Simulation summary

compound; symmetry; functional; average atomic basin volume of silver from Bader analysis [Å3]; average atomic basin volume of cerium from Bader analysis [Å3]; average atomic basin volume of tellurium from Bader analysis [Å3]; average atomic basin volume of oxygen from Bader analysis [Å3]
CeAg2TeO6; R-3; DFT (r2SCAN); 17.7; 15.4; 8.4; 12.4